Task: estimate the r²SCAN+rVV10 result for orthorhombic Ag<sub>2</sub>HgSnSe<sub>4</sub> in Pmn2<sub>1</sub>, #31.
Answer: reflectivity at 450 nm 32 %, reflectivity at 550 nm 29 %, reflectivity at 633 nm 28 % and reflectivity at 650 nm 28 %

Task: estimate the r2SCAN meta-GGA result for Sr5Ag5Zn2 in C2/m.
Answer: reflectivity at 450 nm 63 %, reflectivity at 550 nm 66 %, reflectivity at 633 nm 67 % and reflectivity at 650 nm 67 %

Task: estimate the r2SCAN meta-GGA result for Hf2WZn in P4/mmm.
Answer: reflectivity at 450 nm 44 %, reflectivity at 550 nm 44 %, reflectivity at 633 nm 45 % and reflectivity at 650 nm 45 %

Task: estimate the r2SCAN meta-GGA result for rhombohedral LaNiPtZn in R3m, #160.
Answer: reflectivity at 450 nm 53 %, reflectivity at 550 nm 59 %, reflectivity at 633 nm 60 % and reflectivity at 650 nm 61 %

Task: estimate the r2SCAN meta-GGA result for cubic GdAg<sub>6</sub>O<sub>8</sub>Cl in Fm-3m, #225.
Answer: reflectivity at 450 nm 28 %, reflectivity at 550 nm 33 %, reflectivity at 633 nm 16 % and reflectivity at 650 nm 18 %

Task: estimate the r2SCAN meta-GGA result for YIr3Cu2 in P6/mmm.
Answer: reflectivity at 450 nm 57 %, reflectivity at 550 nm 64 %, reflectivity at 633 nm 69 % and reflectivity at 650 nm 69 %

Task: estimate the r2SCAN meta-GGA result for Y3NiSn5 in P-62m.
Answer: reflectivity at 450 nm 54 %, reflectivity at 550 nm 57 %, reflectivity at 633 nm 55 % and reflectivity at 650 nm 57 %

Task: estimate the r²SCAN+rVV10 result for cubic BaNiSb in P2<sub>1</sub>3, #198.
Answer: reflectivity at 450 nm 34 %, reflectivity at 550 nm 42 %, reflectivity at 633 nm 45 % and reflectivity at 650 nm 47 %

Task: estimate the r2SCAN meta-GGA result for HoIrSi3 in I4mm.
Answer: reflectivity at 450 nm 54 %, reflectivity at 550 nm 53 %, reflectivity at 633 nm 56 % and reflectivity at 650 nm 56 %

Task: estimate the r2SCAN meta-GGA result for trigonal ScRh<sub>3</sub>Ga<sub>2</sub> in P-3m1, #164.
Answer: reflectivity at 450 nm 43 %, reflectivity at 550 nm 47 %, reflectivity at 633 nm 48 % and reflectivity at 650 nm 49 %

Q: What does r2SCAN meta-GGA give for tetragonal Zr<sub>5</sub>Ni<sub>2</sub>Pt in I4/mcm, #140?
A: The reflectivity at 450 nm is 51 %, the reflectivity at 550 nm is 55 %, the reflectivity at 633 nm is 59 % and the reflectivity at 650 nm is 59 %.

Q: What does r2SCAN meta-GGA give for monoclinic Pd<sub>8</sub>Al<sub>2</sub>S in C2/m, #12?
A: The reflectivity at 450 nm is 48 %, the reflectivity at 550 nm is 53 %, the reflectivity at 633 nm is 54 % and the reflectivity at 650 nm is 54 %.